Calculated properties

r2SCAN+rVV10 gives a C atom (bonded to H and 2 C, and to Ta of the surface; C-C 1.49 Å, C-surface Ta 2.29 Å; one of 2 alike) of intact adsorbed benzene on bare cubic TaN(100), distorted (coverage 0.65 per nm²) (remark: the thin slab distorts; the surface is metastable, as it has a lower form) a C-H bond distance of 1.09 angstrom and a height relative to the topmost heavy atom of the surface before adsorption of 1.6 angstrom.
HSE06 on r2SCAN geometries predicts that an O atom (bonded to 3 In and 1 Zn; 2.80 Å from the defect) at an O vacancy with two H 4.1 and 4.2 Å away (charge 0; as two H on metals; the missing O was bonded to 4 In; the metals nearest to the vacant site are In at 2.3 Å, In at 2.6 Å, In at 2.6 Å, In at 2.8 Å and Zn at 3.0 Å) in amorphous InZnO_x (In/Zn = 1/2) (remark: such values missed their lab check; a learned potential made the glass) has a ¹⁷O quadrupole coupling C_Q (eQV_zz/h) of 2.49 MHz.